Calculated properties

DFT-PBEsol run on wurtzite BeO [P63mc, No. 186], Si at the Be position, neutral charge state (remark: rough, as a distortion around the defect is nearly unstable) finished: stretching force constant between Si and O (the 2 nearest O) = 11.6 eV/Å², stretching force constant between Si and O (the 3rd nearest O) = 9.0 eV/Å², stretching force constant between Si and O (the 4th nearest O) = 2.2 eV/Å²